S-for-W substitution in a freestanding 2H-phase WS₂ monolayer / dielectric-dependent range-separated hybrid r2SCAN / favoured charge state q for E_F in the middle of the gap: 0.00 e / q_max (stable charge states): 1 e / lower limit of the stable charge-state range: -1 e
In-for-S substitution in a freestanding 2H-phase MoS₂ monolayer / r2SCAN+rVV10 / favoured charge state q for E_F in the middle of the gap: 0.00 e
Y-for-Te substitution in a freestanding 2H-phase MoTe₂ monolayer / HSE06 / favoured charge state q for E_F in the middle of the gap: 0.00 e / q_max (stable charge states): 1 e / lower limit of the stable charge-state range: -1 e
a vacancy of Se in free-standing monolayer 1T-SnSe2 / dielectric-dependent range-separated hybrid r2SCAN / favoured charge state q for E_F in the middle of the gap: 1 e / q_max (stable charge states): 2 e / lower limit of the stable charge-state range: 0.00 e
intralayer interstitial N_i in unsupported monolayer MoSi₂N₄ / rev-vdW-DF2 / favoured charge state q for E_F in the middle of the gap: -1 e
S_Ga in free-standing monolayer GaS / r2SCAN+rVV10 (remark: a further charge may be stable) / favoured charge state q for E_F in the middle of the gap: -1 e
free-standing h-BN monolayer with an Ag adatom / dielectric-dependent range-separated hybrid r2SCAN / favoured charge state q for E_F in the middle of the gap: 0.00 e / q_max (stable charge states): 1 e / lower limit of the stable charge-state range: -1 e
In_Se in free-standing monolayer InSe / rev-vdW-DF2 (remark: a further charge may be stable) / favoured charge state q for E_F in the middle of the gap: 0.00 e